First-principles data

Compound; Space group; Theory; RPA underestimate of E_coh [eV/atom]
N₂OSi₂; Cmc2₁, #36; derived from diffusion Monte Carlo on cohesion (with LDA's fixed nodes) and from the RPA on formation and cohesion (on r²SCAN's orbitals); 0.29